Computed values

LAK on r2SCAN geometries predicts that an O atom (bonded to 3 Ga; 2.29 Å from the defect) at interstitial H (charge -1; as a hydroxyl; nearest metals Ga at 2.4 Å, Ga at 2.5 Å, Ga at 2.8 Å, Ga at 3.0 Å and Ga at 3.0 Å) in Ga2O3 with an amorphous structure (remark: such values missed their lab check; a learned potential made the glass; metals trap two of the electrons; includes a lasting rearrangement of the glass) has a quadrupole coupling C_Q of ¹⁷O of 5.65 MHz.
r2SCAN predicts that an O atom (bonded to 3 In and 1 Zn; 3.12 Å from the defect) at interstitial H (charge -1; as a hydroxyl; nearest metals Zn at 2.5 Å, Zn at 2.6 Å, In at 2.7 Å, In at 2.7 Å and In at 2.8 Å) in amorphous In-Zn oxide (In:Zn = 5:1) (remark: such values missed their lab check; a learned potential made the glass; it may ionize in a larger cell; metals trap two of the electrons, and in HSE06 such forms are almost never as stable as charge +1) has a quadrupole coupling C_Q of ¹⁷O of 2.53 MHz and a field-gradient asymmetry η of 0.70.
RPBE//r2SCAN+rVV10 gives the etch step SF6(g) → 2 F (each on 2 Sr) + SF4 (on 1 Sr), where the SF4 is held only through its F, with no bond from its S to the surface (SF6 breaking its S-F bond) on bare (001) face of tetragonal-phase SrTiO3, terminated by a SrO plane (1.21 nm² cell) (remark: not checked against measurements) an adsorption energy before reaction (negative if bound) of 0.13 eV and a reaction energy (from the separated reactants to the product) of -1.10 eV.
rev-vdW-DF2 predicts that adsorbed atomic C on Si-terminated, (112)-oriented tetragonal WSi2 predosed with Cl to a coverage of 4.8 × 10¹⁴ atoms/cm² (1.24 nm² cell) (remark: this method missed its lab check on clean surfaces) has a formation energy (against CH4(g) and H2(g)) of 2.30 eV.
DD-r2SCAN predicts that osmium incorporated on the cadmium sublattice in CdTe (net spin 0 μB at charge +2 and 1 μB at charge +1) (remark: from an extrapolated curve; such barriers missed their lab check, and real ones can be far lower) has a classical capture barrier from the configuration-coordinate curves (electron capture at charge +2) of 1.03 eV.
HSE06 gives an As vacancy near the interface of pseudomorphic In0.5Ga0.5As on InP(001) (6.6 Å into the In0.5Ga0.5As from interface 1, at a site bonded to 2 Ga + 2 In) (remark: one site in one model) a net spin moment (charge state +1) of 0.00 μB and a shortest distance across the vacancy, In-In (charge state +1) of 3.06 Å.
HISS gives hafnium incorporated on the silicon sublattice paired with a nitrogen vacancy in β-Si3N4 (on the N site with 3 Si neighbours at a mean 1.74 Å, net spin 1 μB at charge -2 and 0 μB at charge -3) (remark: such barriers missed their lab check, and real ones can be far lower) a classical capture barrier from the configuration-coordinate curves (electron capture at charge -2) of 0.05 eV and a Marcus capture barrier (electron capture at charge -2) of 0.09 eV.
r2SCAN + Kubo-Greenwood on PBEsol geometries predicts that Ru randomly substituted for Ta in Ta2N (P-3m1) (3.0 per 100 lattice sites, or 5% of the Ta sites, atoms at rest, averaged over directions) has a residual resistivity of 56.3 μΩ cm and a residual resistivity per defect concentration of 19 μΩ cm per % of sites.
r2SCAN gives a germanium vacancy (V_Ge) near the interface of SiO2 with (001)-oriented Si0.5Ge0.5 biaxially strained to match silicon (4.9 Å into the Si0.5Ge0.5 from interface 1, at a site bonded to 2 Ge + 2 Si, Fermi level at the VBM of Si0.5Ge0.5, against Ge) (remark: one site in one model; the defect moves or rebonds away from this site; its rebonding leaves an atom further out short of a bond; not converged with the cell's size; not checked against measurements) a formation energy (charge -2) of 3.27 eV.
G0W0@ωB97X-D3(BJ)//ωB97X-D3(BJ) predicts that gaseous SiF3(NCO) (name: trifluoro(isocyanato)silane) has a binding energy of occupied level 7 (counted from the highest, with levels of like energy grouped) of 18.9 eV and a binding energy of occupied level 8 (counted from the highest, with levels of like energy grouped) of 19.8 eV.
HSE06 gives gold at a substitutional site paired with sodium at an interstitial site in Si (net spin 1 μB at charge +1 and 0 μB at charge 0) (remark: the spin is unsure; such energies were too low in their lab check) a vertical emission energy if radiative (electron capture at charge +1) of 0.74 eV, a vertical photoionization energy (electron release from charge 0) of 0.98 eV, a vertical emission energy if radiative (hole capture at charge 0) of 0.16 eV and a vertical photoionization energy (hole release from charge +1) of 0.40 eV.
RPBE predicts that a 6-atom aluminum cluster adsorbed on θ-TaN(0001) whose next N sites are all filled by NH (unreacted with the surface) (remark: the same calculation in r2SCAN+rVV10 missed its lab check; rests on an intact structure that is metastable against reacting with the surface; the flat form may be barely stable, or a saddle; an idealized termination) has an energy of the heaped or upright form less the flat-lying form of -3.81 eV.
RPBE predicts that As on a Si site at the Si-terminated NiSi2(111)/N-terminated TiN(111) coincidence interface (one solute atom per 0.88 nm², matched at 7:12 surface cells, rotated by 10.9°, TiN strained by -2.8% and -2.8%) (remark: not checked against measurements; an idealized interface, with no sites tried inside the TiN) has a segregation energy from a substitutional site in bulk NiSi2 (negative if bound) (most stable site) of -0.38 eV.
r2SCAN+rVV10 gives an adsorbed Al monomer at a type-B step (triangular microfacet) on Pt(111) (remark: the slab's magnetism may be an artefact) an energy at the step's foot relative to the terrace of -0.837 eV.
r2SCAN gives vacancy-mediated migration of titanium in ZrC (Fm-3m) (on Zr's site, paired with a vacancy of Zr) (remark: this method missed its lab check; a lower path may be missing) an activation energy of diffusion at a fixed vacancy concentration of 4.72 eV.
r2SCAN ΔSCF predicts that a hydroxyl's O at interstitial H (charge +1) in a-In-Zn-O (cation ratio In:Zn = 1:1) (remark: a learned potential made the glass; without the cell's charged background, about 0.2 eV higher per unit of positive charge; some sites aren't minima in HSE06; some sites include a lasting rearrangement of the glass) has a core-level O 1s binding-energy shift (relative to its element's mean in the defect-free film, mean over the 4 sites where it's bonded to 3 Zn) of 1.38 eV.